Computed values

When a 2D sheet of TiZrSeS₃O₂ is calculated with PET-OMat-S (machine-learned potential) (remark: doubtful: the cell and its end members may not have kept one structure), the energy of mixing from ZrTiSeS5 and ZrTiSeO5 as such sheets is 154.3 meV/atom.